DFT results

Pt substituting for Co (site 1 of 8) in Rh5Co8Ni3 (space group P3m1) (4.17% Pt) was studied in BEEF-vdW, where its density of states within about 0.4 eV of the Fermi level equals 1.157 states/eV per atom, its spin polarisation near the Fermi level equals -34.56 %, its net spin moment of the cell equals 50.47 μB and its largest spin moment on one atom equals 1.820 μB. Li_Al (6-fold site) in Cu2Al3 (space group P-3m1) (1/18 substitution) was studied in PBEsol, where its density of states within about 0.4 eV of the Fermi level equals 0.248 states/eV per atom. Within HISS, Zr2N2Te (space group P-3m1) is found to have a density of states within about 0.4 eV of the Fermi level of 0.063 states/eV per atom. Au2Ag5Zn4 (space group C2/m) was studied in TASK, where its density of states within about 0.4 eV of the Fermi level equals 0.208 states/eV per atom. Within r²SCAN+D3(BJ), Sb_Sn in Rh4Zn2SnSi (space group P4/mmm) (1/4 substitution) is found to have a density of states within about 0.4 eV of the Fermi level of 0.299 states/eV per atom. Within r²SCAN, MgFe2 (space group P63/mmc) is found to have a density of states within about 0.4 eV of the Fermi level of 0.681 states/eV per atom, a spin polarisation near the Fermi level of -51.50 % and a largest spin moment on one atom of 2.750 μB. NiCo3Al4 (space group Cmmm) was studied in PBEsol, where its density of states within about 0.4 eV of the Fermi level equals 0.560 states/eV per atom. Neutral Pd_Pt (4-fold site) in Ca2Pt3PdGe4 (space group P-4m2) (supercell of 30 atoms) was studied in PBEsol (remark: doubtful: it relaxed to a cell whose proportions differ from the given one's by over 8%), where its density of states within about 0.4 eV of the Fermi level equals 0.455 states/eV per atom.